ordered Mg0.5Hg0.5O (space group R-3m); MS0; V/N 13.4 Å³ per atom